Q: What does PET-OMat-S (machine-learned potential) give for Au₁₂InSb₃ [Fmm2] (remark: doubtful: it relaxed to a cell whose proportions differ from the given one's by over 8%)?
A: The V/N is 19.8 Å³ per atom.

Task: estimate the DFT (PBEsol) result for Ta12Os3Ru [I4/mmm].
Answer: V/N 16.6 Å³ per atom

Task: estimate the PET-MAD-S 1.6 (machine-learned potential) result for Mo₂Nb₂Zr [Cmcm].
Answer: V/N 18.1 Å³ per atom

Q: What does DFT (PBEsol) give for Ag₇CuRh [Imm2]?
A: The V/N is 15.7 Å³ per atom.

Q: What does DFT (PBEsol) give for AgCsS₃ [C2/c]?
A: The V/N is 26.8 Å³ per atom.

Q: What does MACE-MPA-0 (machine-learned potential) give for Ba3SrSb4O14 [Amm2]?
A: The V/N is 15.6 Å³ per atom.

Task: estimate the HSE06+D3 result for CdPSe2S [C2/m].
Answer: V/N 24.5 Å³ per atom

Q: What does rVV10 give for In2SiS3 [P-1]?
A: The V/N is 26.2 Å³ per atom.

Q: What does PET-MAD-S 1.6 (machine-learned potential) give for Y2CuAs2 [P63/mmc]?
A: The V/N is 21.1 Å³ per atom.

Q: What does HSE06 hybrid DFT give for Ag₂GeS₂Se [Cmc2₁]?
A: The V/N is 23.8 Å³ per atom.

Task: estimate the r2SCAN meta-GGA result for AgSbSeS2 [Cm].
Answer: V/N 25.6 Å³ per atom

Task: estimate the DFT (PBEsol) result for Gd2AgZn [P4/mmm].
Answer: V/N 22.8 Å³ per atom

Task: estimate the OFR2 result for CaGa₆Pd₄ [P-6m2].
Answer: V/N 16.7 Å³ per atom

Task: estimate the MACE-MPA-0 (machine-learned potential) result for As₃BrCa₂O₁₂Pb₃ [P6₃/m].
Answer: V/N 16.3 Å³ per atom

Task: estimate the PET-OMat-S (machine-learned potential) result for LiN₃Zr₂ [P-3m1].
Answer: V/N 12.0 Å³ per atom

Task: estimate the DFT (PBEsol) result for AlMo₄Nb₂Ti [R-3m].
Answer: V/N 15.7 Å³ per atom